Calculated properties

[PBE] tetragonal BaGa2 in #129, Zn_Ga defect (site 2 of 2), 1 in 16: density of electronic states g(E) within roughly 0.4 eV on either side of the Fermi level = 0.322 states/eV per atom
[PBE] hexagonal WMoN2 in #194, neutral H_i defect, 32-atom cell: density of electronic states g(E) within roughly 0.4 eV on either side of the Fermi level = 0.398 states/eV per atom
[rSCAN] AlBNP in Pmm2: density of electronic states g(E) within roughly 0.4 eV on either side of the Fermi level = 0.157 states/eV per atom
[r2SCAN] cubic Nb3Sn, neutral v_Nb defect, 32-atom cell (remark: doubtful): density of electronic states g(E) within roughly 0.4 eV on either side of the Fermi level = 0.904 states/eV per atom
[PBEsol] beta-Co, neutral C_i defect, 27-atom cell: density of electronic states g(E) within roughly 0.4 eV on either side of the Fermi level = 1.113 states/eV per atom, electron spin polarization in an energy window around EF = -53.08 %, total magnetization of the cell = 40.14 μB, largest atomic spin magnetic moment = 1.741 μB
[PBEsol] orthorhombic Al2Cu in #47, neutral Cu_Al defect (next to 8 Al and 4 Cu), 36-atom cell: density of electronic states g(E) within roughly 0.4 eV on either side of the Fermi level = 0.331 states/eV per atom
[PBEsol] RuCo2NiSi8 in Cmmm: density of electronic states g(E) within roughly 0.4 eV on either side of the Fermi level = 0.334 states/eV per atom
[GFN1-xTB (tight binding)] Ge11C in P3m1, neutral Ge vacancy (site 11 of 11), 36-atom cell: density of electronic states g(E) within roughly 0.4 eV on either side of the Fermi level = 0.260 states/eV per atom